the gas-phase reaction Al(N(CH3)2)2(CH3O) → Al(N(CH3)2)(CH3N)(CH3O) + CH3 | a collision-limit estimate on r2SCAN-D4//PBE0-D3(BJ) with Lindemann falloff (remark: not checked against measurements) | common logarithm of an upper bound to k in s⁻¹ at 300 °C, N₂ bath gas at 100 Pa -10.0
gas-phase reaction Sc(acac)3 → Sc(acac)2 + acac, acac: acetylacetonate | a collision-limit estimate on ωB97M(2)//PBE0-D3(BJ) with Lindemann falloff (remark: not checked against measurements) | common logarithm of an upper bound to k in s⁻¹ at 300 °C, N₂ bath gas at 100 Pa -24.7